At the r²SCAN+D4 level, monoclinic HfSe2S (space group #11) shows an exfoliation energy of 16.9 meV/Å².